Calculated properties

According to r2SCAN, Ge2 Sn1 Sr6 in Immm has a density of states at the Fermi level of 0.18 per eV per atom.